Calculated properties

formula & case & functional & remark & defect-induced shift of the same atom's O K-edge onset [eV] & O K-edge absorption centroid shift relative to the same atom without the defect [eV] \\
\hline
amorphous oxide of In and Ga in the atomic ratio 1:5 & O atom (neighbours Ga at 1.75 Å (which has 4 O), Ga at 1.76 Å (4 O); 1.56 Å from the defect) at an O vacancy (charge +2; the missing O was bonded to 2 Ga; nearest metals Ga at 2.7 Å, Ga at 2.7 Å, Ga at 2.9 Å, Ga at 2.9 Å and Ga at 3.4 Å) & r2SCAN with a full core hole & such values missed their lab check; a learned potential made the glass; includes a lasting rearrangement of the glass & -1.52 & -0.26 \\